Computed values

Q: What does PBEsol, fully quasi-harmonic give for MgYb₃ (No. 221)?
A: The fully quasi-harmonic average linear thermal expansivity at room temperature using the PBEsol functional is 20.1 ×10⁻⁶ K⁻¹.

Q: What does r2SCAN+rVV10 give for Li2Ti6O13 (C2/m)?
A: The E_f is -3.20 eV per atom.